First-principles data

Q: What does LDA give for a neutral lattice vacancy (V_As) in gray As (R-3m, No. 166) (32-site supercell)?
A: The DOS near E_F (about ±0.4 eV) is 0.259 states/eV per atom.

Q: What does WC give for WAu (Pm-3m, No. 221)?
A: The DOS near E_F (about ±0.4 eV) is 1.210 states/eV per atom.

Task: estimate the LDA result for a neutral Sn antisite on the Ge site (Sn_Ge) in GeSiCSn (P3m1, No. 156) (36-site supercell).
Answer: DOS near E_F (about ±0.4 eV) 0.081 states/eV per atom

Task: estimate the revPBE result for Sb incorporated on the Si sublattice (Sb_Si) (site 1 of 4) in TiPt₂PdSi₄ (Pm, No. 6) (6.25% Sb substitution).
Answer: DOS near E_F (about ±0.4 eV) 0.510 states/eV per atom

Task: estimate the LDA result for Hf incorporated on the La sublattice (Hf_La) in LaB₄C₂ (Amm2, No. 38) (on 1 of 4 sublattice sites).
Answer: DOS near E_F (about ±0.4 eV) 0.187 states/eV per atom

Task: estimate the PBEsol result for a neutral Li vacancy (next to 4 Al and 4 Li) in Li2PdAl (F-43m) (64-atom cell).
Answer: DOS near E_F (about ±0.4 eV) 0.386 states/eV per atom

Task: estimate the LDA result for CuIn₂O₄ (I4₁/amd, No. 141).
Answer: DOS near E_F (about ±0.4 eV) 0.794 states/eV per atom and maximum site-projected spin moment 0.000 Bohr magnetons

Task: estimate the PBEsol result for a neutral Si-site vacancy (V_Si) (next to 4 Si and 4 Zr) in C49 ZrSi₂ (30-site supercell).
Answer: DOS near E_F (about ±0.4 eV) 0.256 states/eV per atom

Q: What does PBEsol give for a neutral Si-site vacancy (V_Si) in YNi₂Si₂ (I4/mmm, No. 139) (25-site supercell)?
A: The DOS near E_F (about ±0.4 eV) is 0.640 states/eV per atom.

Q: What does PBE+SOC give for an ultrathin sheet of Ta₂WS₆?
A: The DOS near E_F (about ±0.4 eV) is 0.486 states/eV per atom.

Task: estimate the PBEsol result for a neutral Pt vacancy in L11 PtCu (R-3m) (32-atom cell).
Answer: DOS near E_F (about ±0.4 eV) 0.547 states/eV per atom

Q: What does PBEsol give for D011 NiAl₃?
A: The DOS near E_F (about ±0.4 eV) is 0.277 states/eV per atom.